cubic Sc3AlO (Pm-3m, No. 221); r2SCAN; mean atomic volume 16.7 Å^3/atom
tetragonal Ca2AlVO6 (I41/a, No. 88); r2SCAN; enthalpy of formation -3.15 eV/atom
rhombohedral BaMn3FeF11 (R3c, No. 161); r2SCAN; mass density 4.10 g/cm3; ΔE vs. competing phases 29 meV per atom; E_coh per atom 4.70 eV/atom
trigonal Sc3O4 (P-3, No. 147); r2SCAN (remark: the magnetic order is undecided); total magnetic moment per atom 0.04 Bohr magnetons per atom